{"formula": "(Sc, Ta):ZrO₂, antipolar orthorhombic Pbca, Sc/(all cations) = 6.25%, Ta/(all cations) = 6.25%", "case": "stress-free, one quasi-random Zr28Sc2Ta2O64 cell", "xc": "GGA-PBEsol", "remark": "not checked against measurements", "theoretical energy gap (counting any defect levels) [eV]": 3.60}